First-principles data

[r²SCAN] Y3Ga11 (Immm): calculated band gap = 0.0 eV